First-principles data

Q: What does r²SCAN give for Ni diffusing by the vacancy mechanism in Mo₃Al [No. 223] (Mo-site substitutional–vacancy pair, vacancy also on the Mo site)?
A: The μ(Ni) at the transition state is 0 μB, the transition-state relaxation volume is -4.0 Å^3, the closest Ni-Mo contact in the saddle-point configuration is 2.40 Å and the closest Ni-Al contact in the saddle-point configuration is 2.46 Å.

Q: What does r²SCAN give for one extra Ni atom in zirconium diboride [No. 191] (on a B site, having kicked out the B atom)?
A: The μ(Ni) is 0 μB, the relaxation volume is 20.4 Å^3 and the d_min(Ni-B) is 1.95 Å.